{"compound": "C10H28Cl4P4Si", "space_group": "P-1", "method": "r2SCAN+rVV10", "stiffness matrix element C45 [GPa]": 1.0, "stiffness matrix element C46 [GPa]": -1.8, "stiffness matrix element C56 [GPa]": -1.4}
{"compound": "SrMg₄Sn₃", "space_group": "P4/mmm", "method": "r²SCAN", "stiffness matrix element C11 [GPa]": 91.0, "stiffness matrix element C12 [GPa]": 12.3, "stiffness matrix element C13 [GPa]": 26.6, "stiffness matrix element C33 [GPa]": 84.3, "stiffness matrix element C44 [GPa]": 29.0, "stiffness matrix element C66 [GPa]": 20.3}